DFT results

1. cation-codoped polar orthorhombic Hf$_{0.5}$Zr$_{0.5}$O$_2$ containing Y (6.25% of cation sites) and Ta (6.25% of cation sites), cell and ions relaxed to zero stress, single Hf$_{14}$Zr$_{14}$Y$_2$Ta$_2$O$_{64}$ SQS cell, single-domain state, 1 along the long axis, 3 along P measured from the fluorite phase: DFT-LDA (remark: not checked against measurements) elastic stiffness coefficient c44 (Voigt notation) 89 GPa, elastic stiffness coefficient c55 (Voigt notation) 95 GPa, elastic stiffness coefficient c66 (Voigt notation) 134 GPa
2. Hf$_{0.5}$Zr$_{0.5}$O$_2$:Yb (Pca2₁, 18.8% cation-site substitution, 4.69% of O sites vacant for charge balance), cell and ions relaxed to zero stress, single Hf$_{13}$Zr$_{13}$Yb$_6$O$_{61}$ SQS cell, single-domain state, 1 along the long axis, 3 along P measured from the fluorite phase: HSE06 hybrid DFT (remark: not checked against measurements; the polar phase is strongly distorted) elastic stiffness coefficient c44 (Voigt notation) 72 GPa, elastic stiffness coefficient c55 (Voigt notation) 60 GPa, elastic stiffness coefficient c66 (Voigt notation) 85 GPa
3. HfO$_2$:Lu (Pca2₁, 6.25% cation-site substitution, 1.56% of O sites vacant for charge balance), film orientation (001), biaxial strain 0%, alloy model: one Hf$_{30}$Lu$_2$O$_{63}$ SQS, domain state: single, tensor axes: 1 = long axis, 3 = P direction from the fluorite reference: DFT-LDA (remark: not checked against measurements) elastic stiffness coefficient c44 (Voigt notation) 90 GPa, elastic stiffness coefficient c55 (Voigt notation) 91 GPa, elastic stiffness coefficient c66 (Voigt notation) 129 GPa
4. o-Hf$_{0.5}$Zr$_{0.5}$O$_2$ (Pca2₁, polar), film orientation (101), biaxial strain +1%, alloy model: one Hf$_{16}$Zr$_{16}$O$_{64}$ SQS, domain state: single, tensor axes: 1 = long axis, 3 = P direction from the fluorite reference: GGA-PBEsol (remark: not checked against measurements) elastic stiffness coefficient c44 (Voigt notation) 83 GPa, elastic stiffness coefficient c55 (Voigt notation) 82 GPa, elastic stiffness coefficient c66 (Voigt notation) 120 GPa
5. ZrO$_2$:Ni (Pca2₁, 9.38% cation-site substitution, 4.69% of O sites vacant for charge balance), cell and ions relaxed to zero stress, single Zr$_{29}$Ni$_3$O$_{61}$ SQS cell, single-domain state, 1 along the long axis, 3 along P measured from the fluorite phase: GGA-PBEsol (remark: not checked against measurements) elastic stiffness coefficient c44 (Voigt notation) 49 GPa, elastic stiffness coefficient c55 (Voigt notation) 59 GPa, elastic stiffness coefficient c66 (Voigt notation) 70 GPa
6. polar orthorhombic (Pca21) HfO2, (101) film at 0% biaxial strain, single domain, axis 1 the long one and 3 along the polarization as counted from fluorite: GGA-PBEsol (remark: not checked against measurements) elastic stiffness coefficient c44 (Voigt notation) 92 GPa, elastic stiffness coefficient c55 (Voigt notation) 93 GPa, elastic stiffness coefficient c66 (Voigt notation) 135 GPa
7. Pca2_1 HfO$_2$:(La,Ce) with 12.5% La and 6.25% Ce on the cation sublattice and 3.12% charge-compensating V_O on the O sublattice, cell and ions relaxed to zero stress, single Hf$_{26}$La$_4$Ce$_2$O$_{62}$ SQS cell, single-domain state, 1 along the long axis, 3 along P measured from the fluorite phase: r2SCAN meta-GGA (remark: not checked against measurements; the polar phase is strongly distorted) elastic stiffness coefficient c44 (Voigt notation) 74 GPa, elastic stiffness coefficient c55 (Voigt notation) 64 GPa, elastic stiffness coefficient c66 (Voigt notation) 84 GPa
8. cation-codoped polar orthorhombic HfO$_2$ containing Y (12.5% of cation sites) and Ta (12.5% of cation sites), cell and ions relaxed to zero stress, single Hf$_{24}$Y$_4$Ta$_4$O$_{64}$ SQS cell, single-domain state, 1 along the long axis, 3 along P measured from the fluorite phase: r2SCAN meta-GGA (remark: not checked against measurements) elastic stiffness coefficient c44 (Voigt notation) 90 GPa, elastic stiffness coefficient c55 (Voigt notation) 82 GPa, elastic stiffness coefficient c66 (Voigt notation) 125 GPa
9. polar orthorhombic (Pca21) HfO2 with Gd on 6.25% of the cation sites and compensating vacancies on 1.56% of the O sites, (111) film at -1% biaxial strain, one quasi-random Hf30Gd2O63 cell, single domain, axis 1 the long one and 3 along the polarization as counted from fluorite: r2SCAN+rVV10 (remark: not checked against measurements) elastic stiffness coefficient c44 (Voigt notation) 93 GPa, elastic stiffness coefficient c55 (Voigt notation) 90 GPa, elastic stiffness coefficient c66 (Voigt notation) 129 GPa
10. Hf$_{0.5}$Zr$_{0.5}$O$_2$:Fe (Pca2₁, 12.5% cation-site substitution, 3.12% of O sites vacant for charge balance), cell and ions relaxed to zero stress, single Hf$_{14}$Zr$_{14}$Fe$_4$O$_{62}$ SQS cell, single-domain state, 1 along the long axis, 3 along P measured from the fluorite phase: HSE06 hybrid DFT (remark: not checked against measurements) elastic stiffness coefficient c44 (Voigt notation) 74 GPa, elastic stiffness coefficient c55 (Voigt notation) 51 GPa, elastic stiffness coefficient c66 (Voigt notation) 85 GPa
11. polar o-Hf$_{0.5}$Zr$_{0.5}$O$_2$ with 6.25% of the cations replaced by Ce, film orientation (111), biaxial strain -1%, alloy model: one Hf$_{15}$Zr$_{15}$Ce$_2$O$_{64}$ SQS, domain state: single, tensor axes: 1 = long axis, 3 = P direction from the fluorite reference: DFT-LDA (remark: not checked against measurements) elastic stiffness coefficient c44 (Voigt notation) 89 GPa, elastic stiffness coefficient c55 (Voigt notation) 95 GPa, elastic stiffness coefficient c66 (Voigt notation) 133 GPa
12. o-ZrO$_2$ (Pca2₁, polar), biaxially strained (+2%) (101) film, monodomain state, direction 1 the long axis and direction 3 the polar axis, with P measured from fluorite: DFT-LDA (remark: not checked against measurements) elastic stiffness coefficient c44 (Voigt notation) 79 GPa, elastic stiffness coefficient c55 (Voigt notation) 77 GPa, elastic stiffness coefficient c66 (Voigt notation) 114 GPa